Simulation summary

With LAK on r²SCAN geometries, we obtain for an In atom (bonded to 6 O; 3.63 Å from the defect) at an O vacancy (charge 0; the missing O was bonded to 3 In and 1 Zn; nearest metals In at 1.3 Å, In at 2.1 Å, Zn at 2.2 Å, In at 2.9 Å and Ga at 3.0 Å) in amorphous InGaZnO4 (remark: such values missed their lab check, which had only other elements; a learned potential made the glass) a ¹¹⁵In quadrupole coupling C_Q (eQV_zz/h) of 158 MHz.